Computed values

At the PBEsol+DMFT level, FeMnCo2Pd8 (P-31m) shows a highest long-lived on-site d-electron moment in the paramagnetic (PM) phase of 4.094 μ_B and a largest unscreened (instantaneous) d-shell local moment of 4.172 μ_B.